Computed values

Within PBEsol, the rhombohedral Cu5 Mg1 (10-10) surface (R32) (slab thickness = 5.2 Å) is found to have a WF of 4.16 eV. the rhombohedral Au1 Mn2 N1 (11-20) surface (R-3m) (slab thickness = 4.3 Å) was studied in HSE06, where its net magnetization equals 1.98 μB per atom.